Simulation summary

According to harmonic transition-state theory on rev-vdW-DF2, the reaction Al(CH3CH(CH2)CH3)2* + Ni(tmeda)Cl2* → Al(CH3CH(CH2)CH3)2Cl* + Ni(tmeda)Cl* on Al/Ni-terminated NiAl(110) (tmeda: tetramethylethylenediamine) (remark: this method missed its lab check on barriers; the path may rise further; only an estimate, as no saddle converged; further bonds break past the saddle) has a 200 °C forward rate constant per site at unit coverages, log10(k/s⁻¹) of 8.7, a 300 °C forward rate constant per site at unit coverages, log10(k/s⁻¹) of 9.2, a 400 °C forward rate constant per site at unit coverages, log10(k/s⁻¹) of 9.6 and a log10(k$_{rev}$/s⁻¹) at 300 °C, per site at unit coverages of 0.4.
At the r²SCAN with half a core hole level, an O atom (of a hydroxyl; neighbours Ga at 2.06 Å (which has 6 O), Zn at 2.07 Å (4 O), Ga at 2.25 Å (5 O); H at 0.971 Å; 0.97 Å from the defect) at interstitial H (charge +1; as a hydroxyl; nearest metals Ga at 2.3 Å, Zn at 2.3 Å, Ga at 2.6 Å, Ga at 2.7 Å and Ga at 2.8 Å) in amorphous gallium zinc oxide with an atomic Ga:Zn ratio of 5:1 (broadened by 1 eV, energy scale aligned to the experimental peak of ZnO) (remark: not checked against measurements; a learned potential made the glass; includes a lasting rearrangement of the glass) shows an O K-edge absorption cross section at the 1st of 3 peaks of 1.26 Mb, an O K-edge absorption cross section at the 2nd of 3 peaks of 1.12 Mb and an O K-edge absorption cross section at the 3rd of 3 peaks of 1.10 Mb.
According to DFT-HSE06, the (V$_{O}$ + W$_{Hf}$) complex in HZO (Pc, no. 7) (polar orthorhombic phase, Hf and Zr in alternate (001) planes, charge +1, spin 1/2, on the O site with 2 Hf and 2 Zr at a mean 2.19 Å, about C1 symmetry, nucleus: Zr with 7 O at 2.02 to 2.27 Å, 3.44 Å from the atom with the most spin) (remark: hardly checked against measurements for such a metal; the isotropic part is numerically unsure by about 3 MHz; the isotropic part lacks core polarization) has a ⁹¹Zr isotropic hyperfine coupling constant of -6.14 MHz.
At the r²SCAN+rVV10 level, polar orthorhombic (Pca21) HfO2 with Gd on 6.25% of the cation sites and compensating vacancies on 1.56% of the O sites ((001) film at 0% biaxial strain, one quasi-random Hf30Gd2O63 cell, uniform polarization reversal through the tetragonal structure) shows a mean anion shift relative to the cation sublattice of 0.536 angstrom and an effective charge of an anion over its travel of -1.95 e.
At the r²SCAN+rVV10 level, ZrCl$_{4}$ on the bare gold (111) surface (non-dissociative adsorption, θ = 0.86 nm⁻²) (remark: the real surface's reconstruction is left out) shows an adsorbate net charge from Bader analysis of 0.01 e and a change in work function on adsorption (ΔΦ) of 0.54 eV.
According to HSE06//r²SCAN+rVV10, the removal of one surface atom as SiI2(g) on silicon (100) surface, initially bare with p(2×2) buckled dimers, with 13.5 × 10¹⁴ I atoms/cm² adsorbed (1.18 nm² supercell) (remark: not checked against measurements; a rebuilt layer, which a real surface needn't reach; an upper bound; may include the layer's own relaxation) has an energy required for removal at the least strongly held site found, any ligands being taken from the surface of 0.41 eV.
According to DFT-PBEsol, anatase TiO2 with 1 Ga for Ti and 1 V for Ti in 16 formula units (lowest arrangement found, stress-free, space group P1, the ideal anatase cell's axes a ≤ b) (remark: not checked against measurements; includes local shifts around the defects) has an average polar displacement of Ti along a of 0.006 angstrom, a mean Ti polar displacement ⟨u$_{b}$⟩ of 0.005 angstrom and an average Ti polar off-centering along c of 0.000 angstrom.
According to HSE06-D3(BJ)//r²SCAN+rVV10, the reaction O-H* + InMe3 → O-InMe2* + CH4 (first ligand exchange) on GaN(0001) with 0.75 ML OH and 0.25 ML H$_{2}$O on the uppermost Ga atoms (ML per top Ga) (1.05 nm² supercell) (remark: not checked against measurements; other bonds change too; the polar slab has an unscreened field) has a precursor-state adsorption energy before reaction (negative = bound) of -0.98 eV, a reaction energy from separated reactants to separated products of -2.12 eV, a reaction energy excluding product desorption (separated reactants to adsorbed products) of -2.31 eV and an E$_{des}$ of the gaseous product of 0.19 eV.
At the r²SCAN on r²SCAN+rVV10 geometries level, one Cl2 molecule in organosilicate glass (SiCOH) with one methyl group to each Si (modelled as Si22C22O33H66) (at one cell's bottleneck, centred 2.22 Å from the nearest atom of the undisturbed glass, closest contact Cl to H 2.73 Å) (remark: not checked against measurements; the glass is a bond-switching model; for the intact gas, which may also react with the glass; what the saddle joins is unconfirmed; the barrier is only a lower bound for its path; a lower path may be missing) shows a permeation barrier (highest point on the lowest-barrier path through the glass, relative to the free gas) of 0.43 eV and a bottleneck energy of the easiest diffusion path through the glass, relative to the most stable site of 0.41 eV.
According to ωB97M-V//r²SCAN+rVV10, InMe3 adsorbed on AlN(10-10), with one OH on each top Al and one H on each top N (coverage 1.08 per nm², intact) (remark: not checked against measurements; the surface is metastable, as it has a lower form) has an electronic adsorption energy ΔE$_{ads}$, exothermic negative of -0.98 eV.
At the r²SCAN+rVV10//rev-vdW-DF2 level, the decomposition of adsorbed Al(CH$_{3}$)$_{2}$Cl to adsorbed Al(CH$_{3}$)$_{2}$ and adsorbed Cl on aluminum-terminated Al$_{3}$Ta(110) with 17.2 preadsorbed aluminum atoms per square nanometer (supercell area of 1.4 nm²) (remark: the same calculation in rev-vdW-DF2 missed its lab check on clean surfaces' barriers; the clean surface was searched harder than the layer; the clean surface's value is doubtful) shows a ΔE$_{a}$,app (covered − clean), with gas-phase reference states of 0.39 eV.
At the RPBE level, Ti diffusion along the Σ9 (114)[1-10] symmetric tilt grain boundary in bcc Mo (remark: the same calculation in r2SCAN missed its lab check) shows an energy penalty for substitutional occupancy by Ti relative to its most stable state there of 0.00 eV, an energy of the Ti_Mo–V_Mo pair relative to the most stable Ti state there of 1.45 eV and an energy of the Ti interstitial/interstitialcy relative to the lowest-energy Ti configuration there of 1.30 eV.
At the LAK on r²SCAN geometries level, an In atom (bonded to 6 O; 3.98 Å from the defect) at an O vacancy (charge 0; the missing O was bonded to 2 In and 2 Zn; nearest metals In at 1.5 Å, In at 2.0 Å, Zn at 2.5 Å, Zn at 2.9 Å and Zn at 3.0 Å) in amorphous indium zinc oxide with an atomic In:Zn ratio of 1:3 (remark: such values missed their lab check, which had only other elements; a learned potential made the glass; includes a lasting rearrangement of the glass) shows a ¹¹⁵In nuclear quadrupole coupling constant (C_Q) of -66 MHz.
According to PBEsol ΔSCF on r²SCAN+rVV10 geometries, a surface Ta atom (bonded to 3 N, and to Cl and Hf of the adsorbate; 0.1 Å above the adsorbate-free surface's top heavy atom) beside reacted HfCl4 (split into Cl2Hf (on Ta) and 2 × Cl (on Ta)) on bare θ-TaN(0001), ending in Ta (adsorbed at a surface density of 1.12 × 10¹⁴ per cm²) (remark: its lab check passed, but had no case like this; the surface is metastable, as it has a lower form; other products may be lower) has a Ta 4f7/2 core-level shift with respect to the substrate line of -0.46 eV.
At the DFT-r2SCAN level, the (N$_{O}$ + Al$_{Sn}$) complex in rutile tin dioxide (charge +4, C1 symmetry, local vibrational mode: the highest of 6 found about its light atoms) (remark: its lab check passed, but had no case like this; the defect has a further local mode, which wasn't calculated) shows a harmonic vibrational wavenumber of 1275 cm-1, a localised-mode wavenumber in the harmonic approximation for ¹⁵N rather than ¹⁴N on the defect's N site of 1253 cm-1 and a harmonic LVM frequency with one ¹⁶O located 1.26 Å from the defect N replaced by ¹⁸O of 1252 cm-1.
At the r²SCAN+rVV10 level, the removal of one surface atom as AlCl3(g) on initially clean amorphous Al$_{2}$O$_{3}$ with 5.4 O atoms per nm² each replaced by 2 Cl (1.11 nm² supercell) (remark: not checked against measurements; a rebuilt layer, which a real surface needn't reach; an upper bound; one patch of a glass that a learned potential made) shows an energy required for removal at the least strongly held site found, any ligands being taken from the surface of 2.77 eV.
At the DFT-r2SCAN level, iron replacing silicon at the carbon-core 30° Shockley partial basal dislocation in silicon carbide (P6$_{3}$mc, no. 186) (4H polytype, Burgers vector 1/3⟨1-100⟩, line along ⟨11-20⟩, glide plane (0001), core structure: glide set, with its core atoms paired along the line, one defect per 12.3 Å of line) (remark: not checked against measurements; an electronic state is unsure) shows a core-site defect level (0/-1) above bulk E$_{v}$ of 1.20 eV, a (+1/0) transition level above the bulk valence band maximum for the defect in bulk material of 0.52 eV and a (0/-1) transition level above the bulk valence band maximum for the defect in bulk material of 0.84 eV.
According to DFT-r2SCAN, an In atom (bonded to 5 O; 3.28 Å from the defect) at an O vacancy holding two H (charge 0; as two H on metals; the missing O was bonded to 3 In and 1 Ga; nearest metals Ga at 1.9 Å, In at 2.3 Å, In at 2.4 Å, In at 2.8 Å and Zn at 3.3 Å) in reduced-density amorphous InGaZnO$_{4}$ (ρ = 5.53 g cm⁻³) (remark: such values missed their lab check, which had only other elements; a learned potential made the glass; includes a lasting rearrangement of the glass) has a ¹¹⁵In nuclear quadrupole coupling constant (C_Q) of 171 MHz and a quadrupolar asymmetry parameter η$_{Q}$ of 0.40.
At the r²SCAN on HSE06 geometries level, the point defect Mn$_{Ga}$ in zinc-blende gallium arsenide (charge 0, spin 2, about C3v symmetry, nucleus: As with 4 Ga at 2.44 to 2.45 Å, 6.21 Å from the atom with the most spin, mean of 6 alike) (remark: the isotropic part lacks core polarization; in a test radical the isotropic part was over 25% off the all-electron value) shows a ⁷⁵As isotropic hyperfine coupling constant a$_{iso}$ of 6.01 MHz and a ⁷⁵As anisotropic HFCC (A∥ − A$_{iso}$)/2 of 0.60 MHz.
According to r²SCAN+rVV10, cubic zinc-blende GaN with 4.17% of the cations substituted by Be and 4.17% by Ge (0 GPa, Ga$_{44}$Be$_{2}$Ge$_{2}$N$_{48}$ quasirandom supercell, single configuration) (remark: not checked against measurements) has an a-axis length of 4.467 angstrom.
At the rev-vdW-DF2 level, a 3-atom Al cluster on hydroxylated monoclinic HfO2(-111), with 2.3 terminal OH and 2.3 bridging OH per nm² (unreacted with the surface) (remark: the same calculation in r2SCAN+rVV10 missed its lab check; rests on an intact structure that is metastable against reacting with the surface) shows an E(heaped or upright) − E(flat-lying) of 0.13 eV.
According to harmonic transition-state theory on RPBE//rev-vdW-DF2, the reaction RhCp(CO)2* → Rh(CO)2* + (Cp)* on Rh(100) has a log10(k$_{rev}$/s⁻¹) at 300 °C, per site at unit coverages of 2.8 and a log10 of the reactive sticking probability at 300 °C of 0.0.
According to DFT-r2SCAN, an O atom (bonded to 3 In and 1 Zn; 3.75 Å from the defect) at an O vacancy (charge +2; the missing O was bonded to 4 In; nearest metals In at 2.4 Å, In at 2.4 Å, In at 2.7 Å, In at 2.9 Å and Zn at 3.6 Å) in amorphous indium zinc oxide with an atomic In:Zn ratio of 2:1 (remark: not checked against measurements; a learned potential made the glass; without the cell's charged background, about 0.2 eV higher per unit of positive charge; with the core hole its sign may differ) has an O 1s BE shift (initial state only) vs. mean O BE of the defect-free film of -0.11 eV and a ΔE$_{B}$(O 1s, initial state) with respect to the same site in the defect-free cell of 0.39 eV.
According to DFT-HSE06, an O vacancy near the interface of SiO$_{2}$ deposited on the polar faces of Al$_{0.25}$Ga$_{0.75}$N (4.1 Å from the N-face Al$_{0.25}$Ga$_{0.75}$N (000$\bar{1}$) interface (interface 2) into the amorphous SiO$_{2}$, bonded to 2 Si) (remark: one site in one model; a metastable level; this method missed its lab check) has a +2/+1 trap level above the Al$_{0.25}$Ga$_{0.75}$N valence band edge of 1.22 eV, an E$_{CBM}$(Al$_{0.25}$Ga$_{0.75}$N) − ε(+2/+1) of 2.50 eV, a defect level (+2/+1) above E$_{V}$ of a-SiO$_{2}$ of 2.06 eV, a trap depth below the conduction band of amorphous SiO$_{2}$, +2/+1 transition of 5.41 eV, a +1/0 trap level above the Al$_{0.25}$Ga$_{0.75}$N valence band edge of 1.03 eV and an E$_{CBM}$(Al$_{0.25}$Ga$_{0.75}$N) − ε(+1/0) of 2.69 eV.
According to binary-encounter-Bethe (BEB) theory on G0W0 levels//ωB97X-D3(BJ), gaseous Hf(GeH3)Cl3 (name: trichloro(germyl)hafnium) (remark: not checked against measurements) has a ⟨σ$_{ion}$ v⟩ for Maxwellian electrons at kT_e = 2 eV of 4.4e-16 m³/s, a ⟨σ$_{ion}$ v⟩ for Maxwellian electrons at kT_e = 3 eV of 4e-15 m³/s, a ⟨σ$_{ion}$ v⟩ for Maxwellian electrons at kT_e = 5 eV of 2.8e-14 m³/s and a ⟨σ$_{ion}$ v⟩ for Maxwellian electrons at kT_e = 10 eV of 1.4e-13 m³/s.
At the DFT-r2SCAN level, an O atom (bonded to 3 In and 1 Ga; 3.11 Å from the defect) at interstitial H (charge +1; as a hydroxyl; nearest metals In at 2.5 Å, In at 2.5 Å, Ga at 2.5 Å, Ga at 2.5 Å and In at 2.9 Å) in amorphous In-Ga-Zn oxide (In:Ga:Zn = 2:1:1) (remark: not checked against measurements; a learned potential made the glass; without the cell's charged background, about 0.2 eV higher per unit of positive charge; with the core hole its sign may differ) shows an O 1s BE shift (initial state only) vs. mean O BE of the defect-free film of 1.25 eV and a ΔE$_{B}$(O 1s, initial state) with respect to the same site in the defect-free cell of 0.17 eV.
According to RPBE at r²SCAN's lattice, the (H$_{i}$ + V$_{P}$) complex in zinc-blende indium phosphide (F$\bar{4}$3m, no. 216) (charge +2, C3v symmetry, local vibrational mode: the 2nd highest of 2, a bend or wag of H across its bond to In, 2-fold degenerate) has an ω$_{harm}$ (64-site cell, 1 k-point) of 403 cm-1.
At the B2GP-PLYP-D3(BJ)//ωB97X-D3(BJ) level, gaseous SiF3(iPr-amd) (name: (N,N'-diisopropylacetamidinato)trifluorosilane) (remark: not checked against measurements; the ion is at best metastable) shows a VDE (anion) of 1.26 eV.
At the HSE06 on r²SCAN+rVV10 geometries level, polar orthorhombic (Pca21) Hf$_{0.75}$Zr$_{0.25}$O$_{2}$ with Ga on 12.5% of the cation sites and compensating vacancies on 3.12% of the O sites (zero pressure, single Hf$_{21}$Zr$_{7}$Ga$_{4}$O$_{62}$ SQS realization, uniform (no nucleation or domain walls) switching through the tetragonal phase) (remark: not checked against measurements; the tetragonal structure is distorted; the reversed state isn't stable) shows a barrier toward the tetragonal phase of 19.2 meV per formula unit.
At the rev-vdW-DF2 level, Ru on N's site in free-standing monolayer h-BN (remark: depends on the cell's size; a lower bound, as the guest's own compounds aren't counted; not checked against measurements) shows an E$_{f}$(q = 0), B-rich, μ_Ru = μ(hcp Ru) of 5.72 eV and an E$_{f}$(q = 0), N-rich, μ_Ru = μ(hcp Ru) of 8.27 eV.
At the PBE0-D3(BJ)//ωB97X-D3(BJ) level, the gas-phase abstraction by O from the copper amidinate Cu(iPr-amd), yielding Cu(CH$_{3}$CH(CH$_{3}$)NC(CH$_{3}$)NC(CH$_{3}$)CH$_{3}$) and OH (iPr-amd: N,N'-diisopropylacetamidinate) (remark: the same calculation in ωB97M-V missed its lab check on activation energies; the saddle lies below the separated products) shows an activation enthalpy ΔH‡ at 298 K for the triplet pathway from isolated reactants of -191.7 kJ mol⁻¹.
According to ωB97M-V/SMD//B3LYP-D4, the aqueous cleavage of the Si-O bond of Si(CH3)(OH)2-OSiH3 (a cluster model of a low-k organosilicate) by HF2⁻ (6 further explicit waters, etchant at 1 mol/L, associative path) (remark: this method missed its lab check) has a ΔE$_{elec}$ of the reactant complex vs. separated reactants of -35.9 kJ mol⁻¹, a ΔE‡_el (separated reactants → TS1, Si-F bond formation) of 2.3 kJ mol⁻¹, a relative electronic energy of the adduct intermediate (separated reactants set to zero) of -17.5 kJ mol⁻¹, an electronic energy ΔE$_{el}$ of the second TS (H transfer with rupture of the Si–O bond) referenced to the infinitely separated reactants of 0.0 kJ mol⁻¹ and an E$_{elec}$(PC) rel. to isolated reactants of -44.6 kJ mol⁻¹.